## HCOOH* → HCO* + OH* elementary step on ruthenium (10-15) with 1.2 1,3-cyclohexadiene molecules per square nanometre, 1.69 nm² cell, chd: 1,3-cyclohexadiene
harmonic transition-state theory on optB88-vdW//rev-vdW-DF2 results
remark: the same calculation in rev-vdW-DF2 missed its lab check on clean surfaces' barriers
log10 k_fwd (s⁻¹) at 200 °C: 9.3
log10 k_fwd (s⁻¹) at 300 °C: 10.0
log10 k_fwd (s⁻¹) at 400 °C: 10.5
common logarithm of the rate constant of the back reaction in s⁻¹ per site, at 300 °C and unit coverages: 3.7

## reaction HCOOH* → HCO* + OH* on Ir(211) precovered with 1.6 hfac per nm², 1.82 nm² cell, hfac: hexafluoroacetylacetonate
harmonic transition-state theory on optB88-vdW//rev-vdW-DF2 results
remark: the same calculation in rev-vdW-DF2 missed its lab check on clean surfaces' barriers; the barrier may be too high, as the path starts above the reactants' lowest state
log10 k_fwd (s⁻¹) at 200 °C: 1.9
log10 k_fwd (s⁻¹) at 300 °C: 3.6
log10 k_fwd (s⁻¹) at 400 °C: 4.8
common logarithm of the rate constant of the back reaction in s⁻¹ per site, at 300 °C and unit coverages: -1.4

## MoF5* → MoF4* + F* on Mo(110) precovered with 10.7 H/nm², A = 1.12 nm²
harmonic transition-state theory on r2SCAN+rVV10//rev-vdW-DF2 results
remark: the same calculation in rev-vdW-DF2 missed its lab check on clean surfaces' barriers; an adsorbed state may be short-lived; may be too fast, as any rise to the separated fragments isn't counted
log10 k_fwd (s⁻¹) at 200 °C: 11.1
log10 k_fwd (s⁻¹) at 300 °C: 11.4
log10 k_fwd (s⁻¹) at 400 °C: 11.5

## bond scission in Mo(NH3)(PF3)2* to give Mo(NH3)(PF3)* and PF3* on a β-Mo2N(001) slab terminated by Mo and N atoms
harmonic transition-state theory on optB88-vdW//rev-vdW-DF2 results
remark: the same calculation in rev-vdW-DF2 missed its lab check on barriers; the path may rise further; only an estimate, as no saddle converged; further bonds break past the saddle
log10 k_fwd (s⁻¹) at 200 °C: 8.0
log10 k_fwd (s⁻¹) at 300 °C: 9.2
log10 k_fwd (s⁻¹) at 400 °C: 10.0
common logarithm of the rate constant of the back reaction in s⁻¹ per site, at 300 °C and unit coverages: 13.1

## the reaction Rh(EtCp)(chd)* → Rh(cyclo[C(CHCH3)CHCHCHCH])(chd)* + H* on Rh(111) precovered with 7.6 O per nm², 1.57 nm² cell, chd: 1,3-cyclohexadiene
harmonic transition-state theory on optB88-vdW//rev-vdW-DF2 results
remark: the same calculation in rev-vdW-DF2 missed its lab check on clean surfaces' barriers; the layer rearranges into a lower form than its reference; includes a transfer of charge that depends on the cell, and is probably overstated; the layer has a lower arrangement that the search missed; the barrier may be too high, as the path starts above the reactants' lowest state; counts from the reactant's rearranged layer; the top may be too high, as its layer is in a higher form than the reactant's; the search may have missed a lower arrangement of the layer; may be too fast, as any rise to the separated fragments isn't counted
log10 k_fwd (s⁻¹) at 200 °C: 3.2
log10 k_fwd (s⁻¹) at 300 °C: 4.8
log10 k_fwd (s⁻¹) at 400 °C: 5.9

## reaction TiCp2* + H* → Ti(Cp)* + CpH* on Si/Ti-terminated C54-TiSi2(131) (axes a < b < c)
harmonic transition-state theory on optB88-vdW//rev-vdW-DF2 results
remark: the same calculation in rev-vdW-DF2 missed its lab check on barriers; an adsorbate's ring lies on the surface, and has nearly left its metal; only an estimate, as no saddle converged
log10 of the forward reaction rate per site in s⁻¹ at unit coverages and 200 °C: -7.4
log10 of the forward reaction rate per site in s⁻¹ at unit coverages and 300 °C: -3.7
log10 of the forward reaction rate per site in s⁻¹ at unit coverages and 400 °C: -1.1

## reaction Ni(CH2CHCH2)(Cp)* → Ni(CH2CHCH)(Cp)* + H* on Al/Ni-terminated NiAl(110) precovered with 12.8 Al per nm², A = 0.94 nm²
harmonic transition-state theory on RPBE//rev-vdW-DF2 results
remark: the surface itself rearranges; may be too fast, as any rise to the separated fragments isn't counted
log10 k_fwd (s⁻¹) at 200 °C: 3.4
log10 k_fwd (s⁻¹) at 300 °C: 5.1
log10 k_fwd (s⁻¹) at 400 °C: 6.2
log10 of the reactive sticking coefficient at 300 °C: -7.4

## the reaction SiH3Cl* → SiH2Cl* + H* on Si-terminated NiSi2(111) precovered with 5.2 CH2CHCH2 per nm², 1.15 nm² cell
harmonic transition-state theory on rev-vdW-DF2 results
remark: this method missed its lab check on clean surfaces' barriers; the surface itself rearranges; the layer has a lower arrangement that the search missed; the layer rearranges into a higher form than its reference, and a lower one may exist; the search may have missed a lower arrangement of the layer
log10 k_fwd (s⁻¹) at 200 °C: -3.0
log10 k_fwd (s⁻¹) at 300 °C: -0.5
log10 k_fwd (s⁻¹) at 400 °C: 1.2
common logarithm of the rate constant of the back reaction in s⁻¹ per site, at 300 °C and unit coverages: -4.3

## bond scission in SiHCl2* yielding SiCl2* + H* on Si-terminated HfSi(210) (axes chosen so that b < c < a)
harmonic transition-state theory on rev-vdW-DF2 results
remark: this method missed its lab check on barriers
log10 k_fwd (s⁻¹) at 200 °C: 7.2
log10 k_fwd (s⁻¹) at 300 °C: 8.3
log10 k_fwd (s⁻¹) at 400 °C: 9.0
common logarithm of the rate constant of the back reaction in s⁻¹ per site, at 300 °C and unit coverages: 9.4

## surface reaction SiIN(C(CH3)(NCH3))(CH3)(ads) → SiN(C(CH3)(NCH3))(CH3)(ads) + I(ads) on CoSi2(110) (Co/Si termination)
harmonic transition-state theory on r2SCAN+rVV10//rev-vdW-DF2 results
remark: the same calculation in rev-vdW-DF2 missed its lab check on barriers; the barrier may be too low, as DFT didn't follow the whole path
log10 k_fwd (s⁻¹) at 200 °C: 9.2
log10 k_fwd (s⁻¹) at 300 °C: 9.7
log10 k_fwd (s⁻¹) at 400 °C: 10.1
common logarithm of the rate constant of the back reaction in s⁻¹ per site, at 300 °C and unit coverages: 0.5

## the reaction Cu(hfac)(cod)* → Cu(cyclo[CH2CH2CHCHCH2CHCHCH])(hfac)* + H* on Al-terminated θ-CuAl2(001) precovered with 1.6 CH3CH(CH2)CH3 per nm², 1.83 nm² cell, cod: 1,5-cyclooctadiene, hfac: hexafluoroacetylacetonate
harmonic transition-state theory on RPBE//rev-vdW-DF2 results
remark: the surface itself rearranges; an adsorbed state may be short-lived; it may split as it lands; the layer has a lower arrangement that the search missed; may be too fast, as any rise to the separated fragments isn't counted
log10 k_fwd (s⁻¹) at 200 °C: 1.3
log10 k_fwd (s⁻¹) at 300 °C: 3.4
log10 k_fwd (s⁻¹) at 400 °C: 4.9

## the reaction Al(CH3CH(CH2)CH3)3Cl* → Al(CH3CH(CH2)CH3)2Cl* + CH3CH(CH2)CH3* on Al/Cu-terminated η2-CuAl(001) (axes b < c < a)
harmonic transition-state theory on rev-vdW-DF2 results
remark: this method missed its lab check on barriers
log10 k_fwd (s⁻¹) at 200 °C: 5.2
log10 k_fwd (s⁻¹) at 300 °C: 6.6
log10 k_fwd (s⁻¹) at 400 °C: 7.6
common logarithm of the rate constant of the back reaction in s⁻¹ per site, at 300 °C and unit coverages: -1.3

## reaction cyclo[CH2CH2CH2CHCHCH]* → chd* + H* on Mo/Si-terminated tetragonal MoSi2(110), chd: 1,3-cyclohexadiene
harmonic transition-state theory on optB88-vdW//rev-vdW-DF2 results
remark: the same calculation in rev-vdW-DF2 missed its lab check on barriers
log10 k_fwd (s⁻¹) at 200 °C: 8.6
log10 k_fwd (s⁻¹) at 300 °C: 9.3
log10 k_fwd (s⁻¹) at 400 °C: 9.8
common logarithm of the rate constant of the back reaction in s⁻¹ per site, at 300 °C and unit coverages: 7.2

## the reaction SiI2CH3* → SiICH3* + I* on Si-terminated Mo5Si3(110)
harmonic transition-state theory on r2SCAN+rVV10//rev-vdW-DF2 results
remark: the same calculation in rev-vdW-DF2 missed its lab check on barriers
log10 k_fwd (s⁻¹) at 200 °C: 10.6
log10 k_fwd (s⁻¹) at 300 °C: 11.0
log10 k_fwd (s⁻¹) at 400 °C: 11.2
common logarithm of the rate constant of the back reaction in s⁻¹ per site, at 300 °C and unit coverages: 0.0

## surface reaction H2* + Cl* → HCl* + H* on the Si/Ti-terminated Ti5Si3(0001) surface
harmonic transition-state theory on rev-vdW-DF2 results
remark: this method missed its lab check on barriers; the program warned about an electronic state; only an estimate, as no saddle converged
log10 of the forward reaction rate per site in s⁻¹ at unit coverages and 200 °C: -3.3
log10 of the forward reaction rate per site in s⁻¹ at unit coverages and 300 °C: -0.6
log10 of the forward reaction rate per site in s⁻¹ at unit coverages and 400 °C: 1.4
common logarithm of the rate constant of the back reaction in s⁻¹ per site, at 300 °C and unit coverages: 10.9

## reaction Ni(iPr-dad)2* → Ni(CH3CH(CH3)NCHCHNC(CH3)CH3)(iPr-dad)* + H* on Ni/Si-terminated NiSi(111) precovered with 2.6 H per nm², 1.54 nm² cell, iPr-dad: 1,4-diisopropyl-1,4-diazabutadiene
harmonic transition-state theory on RPBE//rev-vdW-DF2 results
remark: may be too fast, as any rise to the separated fragments isn't counted; the reactant is unbound in this method, so this means little
log10 k_fwd (s⁻¹) at 200 °C: 8.2
log10 k_fwd (s⁻¹) at 300 °C: 8.9
log10 k_fwd (s⁻¹) at 400 °C: 9.5